CaCu5-type LaNi5, -1.6% (0001) biaxial strain | PBE | electronic density of states near the Fermi level (within about 0.2 eV): 0.946 states/eV per atom | spin polarisation of the electronic states near the Fermi level: -29.96 % | largest local spin magnetic moment μ_spin: 0.320 Bohr magnetons
monoclinic PtGe4STe4 (Cm) | r2SCAN (remark: doubtful: it includes the strain energy of another functional's geometry) | enthalpy of formation: -0.03 eV atom⁻¹